{"formula": "GaSc3SeTe5", "sg": "#6", "xc": "rVV10", "remark": "without LO-TO splitting", "highest zone-center phonon [cm-1]": 248}
{"formula": "Ga3N2As", "sg": "P3m1", "case": "+1% biaxial strain in the (10-10) plane", "xc": "r²SCAN", "remark": "without LO-TO splitting", "highest zone-center phonon [cm-1]": 640}
{"formula": "ordered ZnSe0.5Te0.5", "sg": "#160", "case": "+3% biaxial strain in the (0001) plane", "experiment": "unstrained ZnSe0.5Te0.5 (alloy, F-43m): band gap 2.3 eV", "xc": "r2SCAN0", "calculated smallest direct gap [eV]": 2.434}
{"formula": "ordered Hf0.5Zr0.5O2", "sg": "#65", "case": "+1% biaxial strain in the (100) plane", "xc": "PBEsol", "calculated smallest direct gap [eV]": 3.636}
{"formula": "MnPtS4", "sg": "#2", "xc": "rVV10", "formation energy [eV/atom]": -0.55}
{"formula": "RbAuC2", "sg": "#123", "case": "-3% uniaxial strain along [001]", "xc": "vdW-DF-cx", "volume [Å³/atom]": 24.9}
{"formula": "BaSrCaFeSe6", "sg": "#216", "xc": "r2SCAN+rVV10", "density of states within about 0.2 eV of the Fermi level [states/eV per atom]": 0.538, "spin polarisation near the Fermi level [%]": 6.08, "largest spin moment on one atom [μB]": 3.067}
{"formula": "Ir6Ge2Si", "sg": "#174", "xc": "HSE06", "density of states within about 0.2 eV of the Fermi level [states/eV per atom]": 0.536}
{"formula": "In2GaAlSb3As", "sg": "#1", "xc": "HSE06", "highest zone-centre vibration of the computed cell [cm⁻¹]": 329.7, "energy of mixing from In3AlSb3As and Ga3AlSb3As in the Cm structure [meV/atom]": 2.252}
{"formula": "Mo3Rh2Pt", "sg": "#187", "xc": "r²SCAN", "lowest optical phonon at the zone centre (negative if imaginary) [cm⁻¹]": 68.56}
{"formula": "BaHfSiO5", "sg": "#15", "xc": "vdW-DF", "volume [Å³/atom]": 14.8}
{"formula": "Mn2CoZn", "sg": "#99", "case": "+1.5% biaxial strain in the (100) plane", "xc": "PET-OMat-S (machine-learned potential)", "energy relative to the unstrained cell [meV/atom]": 0.277, "mean in-plane stress, positive in tension [GPa]": 1.221}
{"formula": "CdZnGeSe4", "sg": "I-4", "case": "+2.4% uniaxial strain along [100]", "xc": "DD-RSH-CAM", "calculated band gap [eV]": 2.11}
{"formula": "CuCrO2", "sg": "#63", "case": "-1.5% uniaxial strain along [100]", "experiment": "unstrained CuCrO2 (R-3m): band gap 3.2 eV", "xc": "HSE06", "calculated band gap [eV]": 3.25}
{"formula": "B20 PdAl", "xc": "MACE-MPA-0 (machine-learned potential)", "lowest optical phonon at the zone centre (negative if imaginary) [cm⁻¹]": 103.9}
{"formula": "Ga2Al2BAs5", "sg": "#160", "case": "+1.5% biaxial strain in the (10-10) plane, other dimensions held", "xc": "r²SCAN", "mean distance to the nearest neighbour [Å]": 2.350, "shortest distance from As to its first shell of neighbours [Å]": 2.081, "longest distance from As to its first shell of neighbours [Å]": 2.503}
{"formula": "K2TeO4", "sg": "#139", "xc": "HSE06", "electron effective mass [m_e]": 0.62}
{"formula": "TiW2RuN2", "sg": "#44", "xc": "HSE06", "density of states within about 0.2 eV of the Fermi level [states/eV per atom]": 0.198}
{"formula": "CaPb2SnTe4", "sg": "#10", "case": "+1.2% uniaxial strain along [001]", "xc": "optPBE-vdW", "volume [Å³/atom]": 34.9}
{"formula": "ScIn2N3", "sg": "#156", "case": "-1% biaxial strain in the (0001) plane", "xc": "r²SCAN", "lattice constant a [Å]": 3.483, "lattice constant c [Å]": 8.606, "density [g/cm³]": 5.817, "mean distance to the nearest neighbour [Å]": 2.126, "shortest distance from In to its first shell of neighbours [Å]": 2.152, "longest distance from In to its first shell of neighbours [Å]": 2.175}
{"formula": "Cs2K2CdP2", "sg": "#166", "xc": "PBEsol", "electron effective mass [m_e]": 0.30}
{"formula": "InAl2GaPSb3", "sg": "Cm", "xc": "HSE06", "volume [Å³/atom]": 28.1}
{"formula": "Y2InAlN4", "sg": "#156", "xc": "rSCAN", "remark": "doubtful: it includes the strain energy of another functional's geometry", "formation energy [eV/atom]": -1.14}
{"formula": "ordered Cd0.75Zn0.25Te", "sg": "#121", "xc": "HSE06", "volume [Å³/atom]": 33.6}
{"formula": "Mg4ZnCu3", "sg": "#123", "xc": "PBEsol", "resistivity at 300 K [μΩ cm]": 5.7}
{"formula": "InGa2AlP4", "sg": "P-4m2", "xc": "r²SCAN", "density [g/cm³]": 3.894, "mean distance to the nearest neighbour [Å]": 2.392, "lattice constant a [Å]": 3.932, "lattice constant c [Å]": 11.17, "mean distance from the P site to its 4 nearest neighbours [Å]": 2.413}
{"formula": "Ga3Al2P2As3", "sg": "R3m", "xc": "r²SCAN", "formation energy [eV/atom]": -0.56}
{"formula": "Cd5HgSe6", "sg": "#157", "xc": "r2SCAN+D3(BJ)-ATM", "volume [Å³/atom]": 28.6}
{"formula": "PtNiCuAl3", "sg": "#156", "xc": "EAM (force field)", "lowest optical phonon at the zone centre (negative if imaginary) [cm⁻¹]": 52.78}
{"formula": "In2SnPb", "sg": "#119", "xc": "r²SCAN", "lowest optical phonon at the zone centre (negative if imaginary) [cm⁻¹]": 46.60}
{"formula": "AgPbAsO4", "sg": "#2", "xc": "PBEsol", "static dielectric constant": 15.6}
{"formula": "KInSTe", "sg": "#9", "xc": "WC", "remark": "doubtful: it includes the strain energy of another functional's geometry", "formation energy [eV/atom]": -0.78}